compound  symmetry  theory  remark  result
TaAu2Cu  P4/mmm, #123  PBEsol  -  elastic constant C13 179.8 GPa; elastic constant C33 209.4 GPa; elastic constant C44 110.6 GPa; Poisson's ratio (Hill average) 0.368; longitudinal speed of sound in a polycrystal 3.945 km/s; transverse speed of sound in a polycrystal 1.804 km/s
Ti2NAs  R3m, #160  PBEsol  -  elastic constant C13 135.0 GPa; elastic constant C33 356.7 GPa; elastic constant C44 158.1 GPa; Poisson's ratio (Hill average) 0.234; longitudinal speed of sound in a polycrystal 7.684 km/s; transverse speed of sound in a polycrystal 4.527 km/s
TiPtO4  I41md, #109  PBEsol  -  elastic constant C13 204.8 GPa; elastic constant C33 411.2 GPa; elastic constant C44 96.51 GPa; Poisson's ratio (Hill average) 0.350; longitudinal speed of sound in a polycrystal 6.629 km/s; transverse speed of sound in a polycrystal 3.180 km/s
Al2B2P3Sb  R3m, #160  PBEsol  -  elastic constant C13 49.06 GPa; elastic constant C33 236.0 GPa; elastic constant C44 48.48 GPa; Poisson's ratio (Hill average) 0.248; Vickers hardness (empirical estimate) 9.062 GPa; longitudinal speed of sound in a polycrystal 7.237 km/s
EuHBr  P4/nmm  r2SCAN  -  elastic constant C13 28.42 GPa; elastic constant C33 39.93 GPa; elastic constant C44 30.11 GPa; largest spin moment on one atom 6.816 μB; Poisson's ratio (Hill average) 0.240
CrPd4  I4/m, #87  PBEsol  not the ground state  elastic constant C13 163.2 GPa; elastic constant C33 230.9 GPa; elastic constant C44 88.59 GPa; largest spin moment on one atom 2.874 μB; Poisson's ratio (Hill average) 0.349; longitudinal speed of sound in a polycrystal 4.939 km/s
Mg2SeTe  R-3m, #166  PBEsol+D4  -  elastic constant C13 34.66 GPa; elastic constant C33 107.6 GPa; elastic constant C44 41.90 GPa; Poisson's ratio (Hill average) 0.226; longitudinal speed of sound in a polycrystal 4.869 km/s; transverse speed of sound in a polycrystal 2.898 km/s
Sr3CaS4  P4/mmm, #123  PBEsol  -  elastic constant C13 19.45 GPa; elastic constant C33 126.3 GPa; elastic constant C44 27.49 GPa; Poisson's ratio (Hill average) 0.232; longitudinal speed of sound in a polycrystal 5.421 km/s; transverse speed of sound in a polycrystal 3.204 km/s
V3CrSe8  R-3m, #166  rVV10  -  elastic constant C13 13.06 GPa; elastic constant C33 54.33 GPa; elastic constant C44 6.83 GPa; largest spin moment on one atom 2.264 μB; Poisson's ratio (Hill average) 0.267
CaMnIrGe2  I-4m2, #119  r2SCAN  -  elastic constant C13 71.46 GPa; elastic constant C33 172.7 GPa; elastic constant C44 64.33 GPa; largest spin moment on one atom 3.333 μB; Poisson's ratio (Hill average) 0.251
TaRuGe  P-6m2  GAM  -  elastic constant C13 82.90 GPa; elastic constant C33 453.8 GPa; elastic constant C44 85.20 GPa; Poisson's ratio (Hill average) 0.280; longitudinal speed of sound in a polycrystal 5.417 km/s; transverse speed of sound in a polycrystal 2.994 km/s
ZrCoCu2  I4/mmm  r2SCAN  -  elastic constant C13 127.5 GPa; elastic constant C33 221.3 GPa; elastic constant C44 81.29 GPa; Poisson's ratio (Hill average) 0.368; longitudinal speed of sound in a polycrystal 5.129 km/s; transverse speed of sound in a polycrystal 2.341 km/s
RuNi2Cu  P-6m2, #187  PBEsol  -  elastic constant C13 152.0 GPa; elastic constant C33 377.9 GPa; elastic constant C44 76.86 GPa; Poisson's ratio (Hill average) 0.324; longitudinal speed of sound in a polycrystal 5.915 km/s; transverse speed of sound in a polycrystal 3.019 km/s
CoCuAl  P3m1, #156  PBEsol  -  elastic constant C13 86.21 GPa; elastic constant C33 288.1 GPa; elastic constant C44 57.88 GPa; largest spin moment on one atom 0.878 μB; Poisson's ratio (Hill average) 0.325
KNaCdSnS4  I-4, #82  PBEsol  -  elastic constant C13 20.89 GPa; elastic constant C33 20.83 GPa; elastic constant C44 12.17 GPa; Poisson's ratio (Hill average) 0.333; longitudinal speed of sound in a polycrystal 3.449 km/s; transverse speed of sound in a polycrystal 1.727 km/s
RuPt2O6  P-31m, #162  rVV10  -  elastic constant C13 31.81 GPa; elastic constant C33 53.86 GPa; elastic constant C44 17.37 GPa; highest zone-centre vibration of the computed cell 569.7 cm⁻¹; largest spin moment on one atom 1.173 μB; Poisson's ratio (Hill average) 0.272
Co5Pd  P4/mmm  PBEsol  -  elastic constant C13 199.4 GPa; elastic constant C33 290.4 GPa; elastic constant C44 150.1 GPa; largest spin moment on one atom 1.712 μB; Poisson's ratio (Hill average) 0.308; longitudinal speed of sound in a polycrystal 6.065 km/s
Zr2AuAg  P4/mmm  PBEsol  -  elastic constant C13 122.7 GPa; elastic constant C33 183.7 GPa; elastic constant C44 75.10 GPa; Poisson's ratio (Hill average) 0.369; longitudinal speed of sound in a polycrystal 4.042 km/s; transverse speed of sound in a polycrystal 1.844 km/s
Fe6Co3Pt2Ni  P4mm, #99  r2SCAN  doubtful: it relaxed to a cell whose proportions differ from the given one's by over 8%  elastic constant C13 177.6 GPa; elastic constant C33 240.7 GPa; elastic constant C44 122.5 GPa; largest spin moment on one atom 3.364 μB; Poisson's ratio (Hill average) 0.324
Sc2HfCu  P4/mmm, #123  PBEsol  -  elastic constant C13 67.19 GPa; elastic constant C33 118.2 GPa; elastic constant C44 58.55 GPa; Poisson's ratio (Hill average) 0.283; longitudinal speed of sound in a polycrystal 4.512 km/s; transverse speed of sound in a polycrystal 2.482 km/s
RbK4CuSb2  R-3m, #166  PBEsol  -  elastic constant C13 4.74 GPa; elastic constant C33 42.12 GPa; elastic constant C44 1.40 GPa; Poisson's ratio (Hill average) 0.354
GdPd2Ga3  P6/mmm, #191  HSE06  -  elastic constant C13 77.25 GPa; elastic constant C33 241.9 GPa; elastic constant C44 61.10 GPa; largest spin moment on one atom 7.123 μB; Poisson's ratio (Hill average) 0.271; longitudinal speed of sound in a polycrystal 4.716 km/s
TlCdSbCl6  P312, #149  PBEsol  -  elastic constant C13 13.85 GPa; elastic constant C33 16.48 GPa; elastic constant C44 7.56 GPa; Poisson's ratio (Hill average) 0.355; longitudinal speed of sound in a polycrystal 2.559 km/s; transverse speed of sound in a polycrystal 1.212 km/s
Fe4CoSi  P4/mmm, #123  PBEsol  -  elastic constant C13 183.5 GPa; elastic constant C33 361.7 GPa; elastic constant C44 145.6 GPa; largest spin moment on one atom 2.690 μB; Poisson's ratio (Hill average) 0.289; longitudinal speed of sound in a polycrystal 6.939 km/s
MnCo3Al4  P4/mmm  PBEsol  -  elastic constant C13 130.9 GPa; elastic constant C33 244.2 GPa; elastic constant C44 151.0 GPa; largest spin moment on one atom 1.958 μB; Poisson's ratio (Hill average) 0.239; longitudinal speed of sound in a polycrystal 7.340 km/s
Cd4ZnSe5  R3m, #160  PBEsol  -  elastic constant C13 38.10 GPa; elastic constant C33 90.46 GPa; elastic constant C44 14.59 GPa; Poisson's ratio (Hill average) 0.358; longitudinal speed of sound in a polycrystal 3.683 km/s; transverse speed of sound in a polycrystal 1.732 km/s
MgRuGa  I4mm, #107  PBEsol  -  elastic constant C13 61.04 GPa; elastic constant C33 99.04 GPa; elastic constant C44 76.23 GPa; Poisson's ratio (Hill average) 0.232; longitudinal speed of sound in a polycrystal 4.991 km/s; transverse speed of sound in a polycrystal 2.949 km/s
HfPt2Cu  I4/mmm, #139  PBEsol  -  elastic constant C13 180.6 GPa; elastic constant C33 331.3 GPa; elastic constant C44 105.3 GPa; Poisson's ratio (Hill average) 0.327; longitudinal speed of sound in a polycrystal 4.434 km/s; transverse speed of sound in a polycrystal 2.248 km/s
CoPdNi  P3m1  PBEsol  -  elastic constant C13 138.9 GPa; elastic constant C33 367.9 GPa; elastic constant C44 61.13 GPa; largest spin moment on one atom 1.852 μB; Poisson's ratio (Hill average) 0.332
Be2SnSiP4  I-4, #82  PBEsol  -  elastic constant C13 58.10 GPa; elastic constant C33 143.9 GPa; elastic constant C44 71.22 GPa; Poisson's ratio (Hill average) 0.225; longitudinal speed of sound in a polycrystal 7.031 km/s; transverse speed of sound in a polycrystal 4.187 km/s
Fe2Co3Ga  P-3m1, #164  PBEsol  -  elastic constant C13 114.7 GPa; elastic constant C33 418.0 GPa; elastic constant C44 89.56 GPa; largest spin moment on one atom 2.802 μB; Poisson's ratio (Hill average) 0.292; longitudinal speed of sound in a polycrystal 6.289 km/s
Rb2MgCl2I2  I4/mmm, #139  PBEsol  -  elastic constant C13 7.13 GPa; elastic constant C33 28.30 GPa; elastic constant C44 3.55 GPa; Poisson's ratio (Hill average) 0.300; longitudinal speed of sound in a polycrystal 2.757 km/s; transverse speed of sound in a polycrystal 1.473 km/s